crystal, symmetry, theory, result
Na3RhPu3S8, "R-3m, No. 166", r2SCAN, N_4d(E_F) of Rh in states/(eV·Rh atom) 0.022; N_6d(E_F) of Pu in states/(eV·Pu atom) 0.028; N_5f(E_F) of Pu in states/(eV·Pu atom) 2.38; N_3p(E_F) of S in states/(eV·S atom) 0.025
Ti3Cu2Au2, "I4/mmm, No. 139", r2SCAN, N_3d(E_F) of Ti in states/(eV·Ti atom) 0.55; N_3d(E_F) of Cu in states/(eV·Cu atom) 0.047; N_5d(E_F) of Au in states/(eV·Au atom) 0.037
CaAu2Sb2, P21/m, r²SCAN+rVV10, N_3d(E_F) of Ca in states/(eV·Ca atom) 0.093; N_5d(E_F) of Au in states/(eV·Au atom) 0.046; N_5s(E_F) of Sb in states/(eV·Sb atom) 0.032; N_5p(E_F) of Sb in states/(eV·Sb atom) 0.25
V6Fe5Ru, "Immm, No. 71", r2SCAN, N_3d(E_F) of V in states/(eV·V atom) 1.19; N_3d(E_F) of Fe in states/(eV·Fe atom) 0.52; N_4d(E_F) of Ru in states/(eV·Ru atom) 0.36
BaSr6Ca3, "P-1, No. 2", r2SCAN, N_5d(E_F) of Ba in states/(eV·Ba atom) 1.17; N_4d(E_F) of Sr in states/(eV·Sr atom) 0.83; N_3d(E_F) of Ca in states/(eV·Ca atom) 0.52
HfZrMoCu, "F-43m, No. 216", r2SCAN, N_5d(E_F) of Hf in states/(eV·Hf atom) 0.66; N_4d(E_F) of Zr in states/(eV·Zr atom) 0.74; N_4d(E_F) of Mo in states/(eV·Mo atom) 0.58; N_3d(E_F) of Cu in states/(eV·Cu atom) 0.16
Ti6SnSb, "Amm2, No. 38", r2SCAN, N_3d(E_F) of Ti in states/(eV·Ti atom) 0.66; N_5s(E_F) of Sn in states/(eV·Sn atom) 0.005; N_5p(E_F) of Sn in states/(eV·Sn atom) 0.091; N_5s(E_F) of Sb in states/(eV·Sb atom) 0.005; N_5p(E_F) of Sb in states/(eV·Sb atom) 0.060
NaSrFe4As4, "Cmmm, No. 65", r2SCAN, N_4d(E_F) of Sr in states/(eV·Sr atom) 0.21; N_3d(E_F) of Fe in states/(eV·Fe atom) 0.89; N_4s(E_F) of As in states/(eV·As atom) 0.013; N_4p(E_F) of As in states/(eV·As atom) 0.097
CaYNi2Ge4, "Amm2, No. 38", r2SCAN, N_3d(E_F) of Ca in states/(eV·Ca atom) 0.21; N_4d(E_F) of Y in states/(eV·Y atom) 0.43; N_3d(E_F) of Ni in states/(eV·Ni atom) 0.43; N_4s(E_F) of Ge in states/(eV·Ge atom) 0.045; N_4p(E_F) of Ge in states/(eV·Ge atom) 0.22
YSc4S4, "C2/m, No. 12", r2SCAN, N_4d(E_F) of Y in states/(eV·Y atom) 0.46; N_3d(E_F) of Sc in states/(eV·Sc atom) 0.97; N_3p(E_F) of S in states/(eV·S atom) 0.059
Pd3Zn2In2, "C2/m, No. 12", r2SCAN, N_4d(E_F) of Pd in states/(eV·Pd atom) 0.21; N_3d(E_F) of Zn in states/(eV·Zn atom) 0.007; N_5s(E_F) of In in states/(eV·In atom) 0.093; N_5p(E_F) of In in states/(eV·In atom) 0.42
MgHfRuIr, "F-43m, No. 216", r2SCAN, N_5d(E_F) of Hf in states/(eV·Hf atom) 0.60; N_4d(E_F) of Ru in states/(eV·Ru atom) 0.67; N_5d(E_F) of Ir in states/(eV·Ir atom) 0.34